Calculated properties

r2SCAN predicts that thortveitite-type Ca2As2O7 (space group C2/m) has an energy above hull of 9 meV/atom, a cohesive energy of 4.98 eV/atom and a density of 3.59 g/cm³.
r2SCAN+rVV10 gives rhombohedral BaSrNiZn (space group R3m) a volume of 32.7 Å³/atom.